PBEsol on HSE06 geometries gives the boron-oxygen pair (B_C–O_i) in 4H-SiC (4H polytype, charge +2, spin 1/2, on the quasi-cubic site of C, about Cs symmetry, nucleus: C with 4 Si at 1.86 to 1.91 Å, 3.13 Å from the atom with the most spin, mean of 2 alike) a ¹³C Fermi contact term a of 3.45 MHz, a b(¹³C) (where A∥ = a + 2b) of 3.86 MHz and a local spin population from Voronoi analysis of 0.035 electrons.
scalar-relativistic r2SCAN gives a two-atom system of uncharged Br and Ag in free space (zero of energy at infinitely separated atoms, lowest electronic state obtained) (remark: not checked against measurements) an interatomic potential energy U(r) at r = 1.3 Å of 44.47 eV, an interatomic potential energy U(r) at r = 1.4 Å of 27.72 eV, an interatomic potential energy U(r) at r = 1.5 Å of 16.81 eV, an interatomic potential energy U(r) at r = 1.6 Å of 9.620 eV, an interatomic potential energy U(r) at r = 1.8 Å of 1.767 eV and an interatomic potential energy U(r) at r = 2 Å of -1.522 eV.
B3LYP-D4/C-PCM predicts that rupture of the silicon–carbon bond of the low-k organosilicate model compound Si(CH3)2(OH)-CH3 by the OH⁻ anion in an aqueous medium (3 additional explicit water molecules, 1 M etchant, direct pathway without adduct formation) (remark: this method missed its lab check; B3LYP-D4 and ωB97M-V disagree, so the saddle may be misplaced) has a free energy rise between the two structures that determine the ωB97M-V barrier (25 °C) of 181.6 kJ mol⁻¹.
r2SCAN+rVV10 gives one NH3 molecule in amorphous SiO2 with one OH group per six Si atoms (Si36O75H6 model) (single-cell bottleneck in a ring containing 9 silicon and 9 oxygen atoms, center-to-nearest-atom distance 1.73 Å in the pristine glass, closest approach 1.88 Å between H and O, evaluated at the transition state) (remark: the glass is a bond-switching model) a 7th highest harmonic eigenfrequency of the guest with the glass immobilised of 900 cm-1, a 8th highest harmonic eigenfrequency of the guest with the glass immobilised of 780 cm-1, a 9th highest harmonic eigenfrequency of the guest with the glass immobilised of 520 cm-1, a 10th highest harmonic eigenfrequency of the guest with the glass immobilised of 370 cm-1 and a 11th highest harmonic eigenfrequency of the guest with the glass immobilised of 220 cm-1.
rev-vdW-DF2//r2SCAN+rVV10 predicts that the reaction C2H5O* → C2H4O + H* at a full inhibitor layer of ethanol (bound by EtOH + OH* → C2H5O* + H2O; 3.4 per nm²) on OH-terminated a-WO3 (4.1 OH/nm²) as a model for tungsten native oxide (lateral cell area: 1.46 nm²) (remark: r2SCAN+rVV10 missed its lab check on layers' densities and losses; may be too low, as electrons probably enter the slab's coarsely sampled conduction band; one patch of a glass that a learned potential made) has an energy barrier to reaction of 2.11 eV, a heat of reaction at the DFT energy level (ΔE), to adsorbed products of 2.14 eV, a ΔE_r (gaseous product desorbed) of 2.81 eV and a desorption energy E_des of the gas-phase product of 0.67 eV.
rev-vdW-DF2 gives the phase change Nb2Br10 (solid) → Nb2Br10 (gas) (P-1 phase, molecular solid, 1 formula unit in each primitive cell) (remark: this method missed its lab check on differences between like compounds; probably too high, as the crystal has no thermal expansion or disorder) a Δ_subS at 298 K and 1 bar of 216 J/(mol K).
rev-vdW-DF2 gives Br in place of one W atom 3.1 Å below the Si-terminated tetragonal WSi2(112) surface (Br relaxes off the site) (remark: this method missed its lab check on pure metals; metastable, as a structure with a displaced host atom lies over 1 eV lower) a formation energy of substitutional Br on the W site relative to HBr(g) − 1/2 H2(g) and W(s) of 5.36 eV.
optB88-vdW//rev-vdW-DF2 predicts that the reaction RhCp(CO)* → Rh(CO)* + (Cp)* on Rh(111) (remark: the same calculation in rev-vdW-DF2 missed its lab check; DFT didn't follow the whole path) has a forward activation barrier from the adsorbed reactant of 0.61 eV.
PBEsol gives a phosphorus atom occupying an aluminum lattice site in zinc-blende AlAs in F-43m (charge state +2) a P–As distance to the 4 nearest As neighbors of 2.39 Å and a stretching force constant between phosphorus and each of its 4 nearest arsenic atoms of 4.9 eV/Å².
HSE06 ΔSCF on r2SCAN geometries gives the fluorine-oxygen pair (F_i–O_i) in c-Si (charge +1, atom: Si with 1 O at 1.61 Å, 1 F at 1.72 Å and 2 Si at 2.30 Å, 1.6 Å from the defect) (remark: such values missed their lab check; one k-point can split like atoms by about 0.3 eV; the frozen core may make Si's shifts 10 to 20% too large) a Si 2p XPS chemical shift relative to the defect-free host of 2.31 eV.
LAK on r2SCAN geometries predicts that an O atom (bonded to 2 In, 1 Ga and 1 Zn; to 2 In and 1 Ga without the defect; 3.20 Å from the defect) at interstitial H (charge -1; as H on metal; nearest metals In at 1.8 Å, In at 1.9 Å, Ga at 3.1 Å, Ga at 3.2 Å and Zn at 3.4 Å) in amorphous form of InGaZnO4 (remark: such values missed their lab check; a learned potential made the glass; usually not the lowest form at this charge; includes a lasting rearrangement of the glass) has a ¹⁷O QCC (C_Q) of 4.72 MHz.
r2SCAN predicts that antipolar orthorhombic (Pbca) Hf0.5Zr0.5O2 with Ca on 3.12% of the cation sites and compensating vacancies on 1.56% of the O sites (clamped to the polar phase's (111) plane at -3% biaxial strain, in its own lowest orientation, one quasi-random Zr16Hf15CaO63 cell) (remark: not checked against measurements) has a shortest pseudocubic lattice parameter of 4.985 Å, an intermediate pseudocubic lattice parameter of 5.055 Å and a largest of the three pseudocubic cell lengths of 5.199 Å.